Simulation summary

1. hexagonal diamond elemental silicon (P6_3/mmc), +3% (10-10) biaxial strain: PET-OMAD-S (machine-learned potential) strain energy Es 20.04 meV/atom, mean in-plane stress σ∥ (positive = tensile) 5.228 GPa
2. In3GaP3As (Cm), +2.4% biaxial strain in the (001) plane: LDA strain energy Es 9.906 meV/atom, mean in-plane stress σ∥ (positive = tensile) 2.669 GPa